DFT results

Crystal & Symmetry & Method & Density [g/cm³] & Energy above competing phases [meV/atom] & Cohesive energy [eV/atom] \\
\hline
YOCl & R-3m & r2SCAN+rVV10 & 4.05 & -107 & 6.34 \\
barium chloroarsenate & P6$_{3}$/m & r²SCAN & 5.02 & -13 & 5.15 \\